Simulation summary

Task: estimate the DFT-r2SCAN result for rhombohedral Na3Mg6ScP6O24 in R-3c.
Answer: net magnetic moment 0.0 μB/atom

Q: What does r2SCAN+rVV10 give for DyZrSb in I4/mmm (remark: 4f moments left out; the magnetic order is undecided)?
A: The net magnetic moment is 0.1 μB/atom.

Q: What does DFT-HSE06 give for orthorhombic CdCuKTe2 in Pnma?
A: The net magnetic moment is 0.0 μB/atom.

Task: estimate the DFT-r2SCAN result for tetragonal Be16BC7 in P4/mmm.
Answer: net magnetic moment 0.0 μB/atom

Q: What does DFT-r2SCAN give for CaB4 in P4/mbm?
A: The net magnetic moment is 0.0 μB/atom.

Task: estimate the DFT (LDA) result for monoclinic ZrScLaBaO6 in C2/m.
Answer: net magnetic moment 0.0 μB/atom

Task: estimate the r2SCAN+rVV10 result for monoclinic Ca2SrGeS4 in Cm.
Answer: net magnetic moment 0.0 μB/atom

Q: What does DFT-HSE06 give for rhombohedral Sc3ZnMgSbS8 in R3m?
A: The net magnetic moment is 0.0 μB/atom.